First-principles data

When a lone Ta adatom at a square-microfaceted A step on Hf(0001) is calculated with transition-state theory on r2SCAN+rVV10 with PBEsol's prefactor (remark: this method missed its lab check on barriers; functionals disagree on its spin; the slab's magnetism may be an artefact), the ledge-diffusion hop rate per path along the step bottom at 25 °C is 0.21 s⁻¹, the ledge-diffusion hop rate per path along the step bottom at 100 °C is 90 s⁻¹, the ledge-diffusion hop rate per path along the step bottom at 250 °C is 91000 s⁻¹ and the ledge-diffusion hop rate per path along the step bottom at 400 °C is 4.2e+06 s⁻¹.

We ran transition-state theory on r2SCAN+rVV10 on an isolated In atom adsorbed at the B-type ledge of Ir(111) (triangular microfacet geometry) (remark: this method missed its lab check on barriers; the program warned about an electronic state) and found that its ledge-diffusion hop rate per path along the step bottom at 25 °C is 9.1e+06 s⁻¹, its ledge-diffusion hop rate per path along the step bottom at 100 °C is 1e+08 s⁻¹, its ledge-diffusion hop rate per path along the step bottom at 250 °C is 1.7e+09 s⁻¹ and its ledge-diffusion hop rate per path along the step bottom at 400 °C is 7.8e+09 s⁻¹.

We ran transition-state theory on RPBE with PBEsol's prefactor on an In monomer at a close-packed step on Rh(100) (remark: the same calculation in r2SCAN+rVV10 missed its lab check on barriers) and found that its ledge-diffusion hop rate per path along the step bottom at 25 °C is 1.2e+07 s⁻¹, its ledge-diffusion hop rate per path along the step bottom at 100 °C is 1.4e+08 s⁻¹, its ledge-diffusion hop rate per path along the step bottom at 250 °C is 2.3e+09 s⁻¹ and its ledge-diffusion hop rate per path along the step bottom at 400 °C is 1.1e+10 s⁻¹.

We ran transition-state theory on PBEsol on stepped Pd(100) with a close-packed step and a single Pd adatom (remark: the same calculation in r2SCAN+rVV10 missed its lab check on barriers) and found that its ledge-diffusion hop rate per path along the step bottom at 25 °C is 6900 s⁻¹, its ledge-diffusion hop rate per path along the step bottom at 100 °C is 390000 s⁻¹, its ledge-diffusion hop rate per path along the step bottom at 250 °C is 3.8e+07 s⁻¹ and its ledge-diffusion hop rate per path along the step bottom at 400 °C is 4.9e+08 s⁻¹.

When a single Al adatom at an A step (with a square microfacet) of Au(111) is calculated with transition-state theory on r2SCAN+rVV10 (remark: this method missed its lab check on barriers; the adatom is metastable, as it's lower once it enters or rearranges the surface), the ledge-diffusion hop rate per path along the step bottom at 25 °C is 11 s⁻¹, the ledge-diffusion hop rate per path along the step bottom at 100 °C is 2600 s⁻¹, the ledge-diffusion hop rate per path along the step bottom at 250 °C is 1.3e+06 s⁻¹ and the ledge-diffusion hop rate per path along the step bottom at 400 °C is 4.3e+07 s⁻¹.

When an isolated Ru atom adsorbed at the B-type ledge of Re(0001) (triangular microfacet geometry) is calculated with transition-state theory on RPBE with r2SCAN+rVV10's prefactor (remark: the same calculation in r2SCAN+rVV10 missed its lab check on barriers), the ledge-diffusion hop rate per path along the step bottom at 25 °C is 9500 s⁻¹, the ledge-diffusion hop rate per path along the step bottom at 100 °C is 430000 s⁻¹, the ledge-diffusion hop rate per path along the step bottom at 250 °C is 3.2e+07 s⁻¹ and the ledge-diffusion hop rate per path along the step bottom at 400 °C is 3.6e+08 s⁻¹.

We ran transition-state theory on PBEsol with r2SCAN+rVV10's prefactor on a Ti monomer at a close-packed step on Pt(100) (remark: the same calculation in r2SCAN+rVV10 missed its lab check on barriers; the adatom is metastable, as it's lower once it enters or rearranges the surface) and found that its ledge-diffusion hop rate per path along the step bottom at 25 °C is 0.00035 s⁻¹, its ledge-diffusion hop rate per path along the step bottom at 100 °C is 0.64 s⁻¹, its ledge-diffusion hop rate per path along the step bottom at 250 °C is 3400 s⁻¹ and its ledge-diffusion hop rate per path along the step bottom at 400 °C is 390000 s⁻¹.